DFT results

crystal, space group, case, theory, remark, result
AlGa3N4, "P-43m, #215", +1% equibiaxial strain in (110), DFT-PBE, -, "energy relative to the unstrained cell 2.803 meV/atom; mean in-plane stress, positive in tension 3.871 GPa"
zinc-blende gallium nitride, -, "(001) in-plane biaxial strain of +1.5%, no out-of-plane cell relaxation", Tersoff (force field), -, "energy relative to the unstrained cell 7.034 meV/atom; mean in-plane stress, positive in tension 6.390 GPa"
SnCdAu10, "C2, #5", -1.5% equibiaxial strain in (001), SevenNet-l3i5 (machine-learned potential), -, "energy relative to the unstrained cell 1.413 meV/atom; mean in-plane stress, positive in tension -0.750 GPa"
L12 GaPt3, "Pm-3m, #221", +1.5% uniaxial strain parallel to [111], PET-OMat-S (machine-learned potential), -, "energy relative to the unstrained cell 2.373 meV/atom; uniaxial stress, positive in tension 3.256 GPa"
PbSi3Ge4, "P3m1, #156", "(0001) in-plane biaxial strain of -4.5%, no out-of-plane cell relaxation", MACE-MPA-0 (machine-learned potential), -, "energy relative to the unstrained cell 49.46 meV/atom; mean in-plane stress, positive in tension -8.194 GPa"
Ru2B3, "P63/mmc, #194", +0.5% equibiaxial strain in (0001), PET-MAD-S 1.6 (machine-learned potential), -, "energy relative to the unstrained cell 0.884 meV/atom; mean in-plane stress, positive in tension 3.028 GPa"
AgLi2Sb, "Cmcm, #63", +2.4% equibiaxial strain in (001), DFT-PBE, -, "energy relative to the unstrained cell 3.877 meV/atom; mean in-plane stress, positive in tension 1.273 GPa"
SrMgF4 (strontium magnesium fluoride), "Cmc21, #36", +1% equibiaxial strain in (001), CHGNet 0.3.0 (machine-learned potential), -, "energy relative to the unstrained cell 0.638 meV/atom; mean in-plane stress, positive in tension 0.711 GPa"
IrTaBa2O6, "P4/mmm, #123", +1.5% equibiaxial strain in (001), CHGNet 0.3.0 (machine-learned potential), -, "energy relative to the unstrained cell 4.916 meV/atom; mean in-plane stress, positive in tension 3.774 GPa"
GeSiO4, "Cc, #9", +1.6% equibiaxial strain in (001), MACE-MPA-0 (machine-learned potential), -, "energy relative to the unstrained cell 1.847 meV/atom; mean in-plane stress, positive in tension 1.115 GPa"
high quartz (silica), -, +1% equibiaxial strain in (10-10), DFT-r2SCAN, -, "energy relative to the unstrained cell 1.740 meV/atom; mean in-plane stress, positive in tension 2.227 GPa"
Zn5C2Te, "P-62m, #189", -3% equibiaxial strain in (0001), BLYP+D3, -, "energy relative to the unstrained cell 18.10 meV/atom; mean in-plane stress, positive in tension -6.017 GPa"
CuAu-ordered GaAlN2, -, "(001) in-plane biaxial strain of +2%, no out-of-plane cell relaxation", PET-MAD-S 1.6+D3(BJ) (machine-learned potential), -, "energy relative to the unstrained cell 11.77 meV/atom; mean in-plane stress, positive in tension 8.385 GPa"
In4P3N, P-43m, "+1.6% biaxial strain in the (001) plane, other dimensions held", DFT-PBE, -, "energy relative to the unstrained cell 5.262 meV/atom; mean in-plane stress, positive in tension 2.266 GPa"
Ni2PdFe2Mn, "Cm, #8", "(001) in-plane biaxial strain of +2.4%, no out-of-plane cell relaxation", DFT-PBEsol, doubtful, energy relative to the unstrained cell 16.29 meV/atom
MnFePt6, P4/mmm, +1% biaxial strain in the (001) plane, PET-OMat-S (machine-learned potential), -, "energy relative to the unstrained cell 1.986 meV/atom; mean in-plane stress, positive in tension 2.100 GPa"